Computed values

| compound | system | method | remark | result |
|---|---|---|---|---|
| Si(100)(2×1) with two F atoms per dimer (one on each Si) | etch step F2(g) → F (on a further Si and a further Si) + F (on the site's own Si), with the surface's Si-Si parted (the first reaction of F2 near the Si-Si dimer bond of (*Si)2(*SiF)SiF; biaxially strained by +2%), 1.23 nm² supercell | HSE06-D3(BJ)//r²SCAN+rVV10 | its k-points omit Γ, so the gap may be too wide | computed initial thin-slab band gap including surface states 1.84 eV; E_HOMO − E_vac of the slab before reaction -7.25 eV; LUMO level of the slab before the etch step (E_vac = 0) -5.41 eV; computed band gap of the thin slab with adsorbed products, including surface states 1.46 eV |
| low-cristobalite SiO2(101) carrying 4.9 single silanol (≡Si–OH) sites per nm² | etch step (*O)SiF3 + MeOH(g) → *OH + SiF3(OCH3)(g) (MeOH breaking the last Si-O back bond; once the site has reacted with 2 HF), 1.63 nm² supercell | HSE06-D3(BJ)//r²SCAN+rVV10 | the saddle covers only a later part of the step | computed gap between the highest occupied and lowest unoccupied levels of the thin slab at the TS, including surface states 7.43 eV |
| Cl-terminated Si0.5Ge0.5(100)-(2×1) with one Cl per dimer atom | etch step (*Ge)SiCl3 → *GeCl + SiCl2(g) (SiCl2 leaving; once the site has reacted with 2 Cl2), at the Si that starts bonded to Cl at 2.07, Cl at 2.07, Cl at 2.08, Cl at 2.69 and Ge at 2.55 Å, whose 2.07 Å bond breaks, whose 2.55 Å bond breaks, 1.22 nm² cell | HSE06-D3(BJ)//r²SCAN+rVV10 | includes the strain of a crowded layer; its k-points omit Γ, so the gap may be too wide; may include the relief of strain in an etched pit; one random arrangement of the alloy; other bonds change too | computed electronic gap of the thin product slab (surface states included, no gas-phase products present) 1.97 eV; highest occupied energy level of the slab relative to vacuum after the reaction step and removal of any gaseous product -6.76 eV; lowest unoccupied energy level of the slab relative to vacuum after the reaction step and removal of any gaseous product -4.80 eV |
| amorphous Si3N4 with 4.3 NH2 and 4.3 NH per nm² | etch step (*N)3Si(OH) + H2O(g) → (*N)2Si(OH)2 + *NH (H2O breaking the Si-N back bond, with a neighbouring group of the surface as the proton's relay), at the Si that starts bonded to O at 1.65, N at 1.74, N at 1.75 and N at 1.77 Å, whose 1.75 Å bond breaks, 1.16 nm² cell | HSE06-D3(BJ)//r²SCAN+rVV10 | one patch of a glass that a learned potential made; one site of one small amorphous model; the surface is metastable, as it has a lower form | computed initial thin-slab band gap including surface states 4.47 eV; E_HOMO − E_vac of the slab before reaction -5.33 eV; LUMO level of the slab before the etch step (E_vac = 0) -0.86 eV |